Calculated properties

one-shot HSE06 on r2SCAN+rVV10 orbitals and geometries run on Pca2_1 ZrO2 (111) slab in vacuum (5 cation layers), polar axis c, at -1.5% biaxial strain, with 1 × (OH⁻ added on the positive face and H⁺ added on the negative face) per 44 Å² cell (remark: not checked against measurements; sensitive to the arrangement of H; the k-mesh can miss a band edge) finished: electron affinity from the bulk CBM at the positive polar surface = 1.91 eV, electron affinity from the bulk CBM at the negative polar surface = 1.69 eV
one-shot HSE06 on r2SCAN+rVV10 orbitals and geometries run on Pmn21-HfO2 (polar orthorhombic) as a freestanding (110) slab 3 cation layers thick, indexed on a 3.4 × 5.1 × 3.8 Å cell, bare (remark: not checked against measurements; the k-mesh can miss a band edge) finished: bulk-referenced electron affinity (average of the two surfaces) = 2.39 eV
HSE06 on r2SCAN+rVV10 geometries run on Pca2_1 Hf0.5Zr0.5O2 (110) slab in vacuum (8 cation layers), polar axis c, Hf and Zr in alternate planes, with 3 × (O replaced by NH) on each face per 37 Å² cell (remark: not checked against measurements; sensitive to the arrangement of H; the k-mesh can miss a band edge) finished: bulk-referenced electron affinity (average of the two surfaces) = 1.14 eV
r2SCAN+rVV10 run on free-standing (-201) nanosheet of β-Ga2O3 (C2/m) containing 8 layers of cations, indexed on a 12.2 × 3.0 × 5.8 Å cell, bare (remark: not checked against measurements; the k-mesh can miss a band edge) finished: bulk-referenced electron affinity (average of the two surfaces) = 5.40 eV
r2SCAN+rVV10 run on free-standing rutile (P42/mnm) TiO2(101) slab with 3 cation layers, bare (remark: not checked against measurements; the k-mesh can miss a band edge) finished: bulk-referenced electron affinity (average of the two surfaces) = 4.67 eV